Calculated properties

| Crystal | Space group | System | Method | Remark | ²⁹Si isotropic hyperfine coupling constant [MHz] | b(²⁹Si) (A∥ = a + 2b) [MHz] |
|---|---|---|---|---|---|---|
| diamond cubic Si | Fd-3m | Al on Si's site next to a vacancy of Si, charge 0, spin 1/2, about C2h symmetry, nucleus: Si with 4 Si at 2.35 to 2.36 Å, 3.96 Å from the atom with the most spin, mean of 4 alike | PBEsol on HSE06 geometries | sensitive to the k-mesh; the isotropic part lacks core polarization | -6.00 | -2.75 |
| 4H-SiC | P6_3mc | interstitial Ti atom (Ti_i), 4H polytype, charge +1, spin 3/2, about C3v symmetry, nucleus: Si with 4 C at 1.88 to 1.89 Å, 3.68 Å from the atom with the most spin, mean of 3 alike | DD-PBE0 on HSE06 geometries | the isotropic part lacks core polarization | -4.24 | -0.42 |